## PdSi (space group P4/nmm)
DFT-PBEsol results
room-temperature resistivity: 11.7 μΩ cm
experimental value: PdSi (Pnma): resistivity = 20 μΩ cm

## Ti4AuSnC2 (space group P-6m2)
DFT-r2SCAN results
room-temperature resistivity: 49.1 μΩ cm

## Li2AgAl (space group F-43m)
DFT-r2SCAN results
room-temperature resistivity: 6.8 μΩ cm

## ScNi2In (space group Fm-3m)
DFT-r2SCAN results
room-temperature resistivity: 14.7 μΩ cm

## Ti2IrSi2 (space group Immm)
DFT-r2SCAN results
room-temperature resistivity: 48.5 μΩ cm

## BaMgCu2 (space group R3m)
DFT-r2SCAN results
room-temperature resistivity: 27.3 μΩ cm

## BaTaO3 (space group Pm-3m)
DFT-r2SCAN results
room-temperature resistivity: 10.1 μΩ cm

## La2CuZnSi2 (space group P-6m2)
DFT-PBEsol results
room-temperature resistivity: 150.7 μΩ cm